1. Ta-Ru compound TaRu2 (space group P6_422, no. 181), P = 6 GPa: r2SCAN lattice constant a 4.790 Å, lattice constant c 6.773 Å, density 14.18 g/cm³, mean distance to the nearest neighbour 2.636 Å, shortest distance from Ta to its first shell of neighbours 2.636 Å, longest distance from Ta to its first shell of neighbours 2.787 Å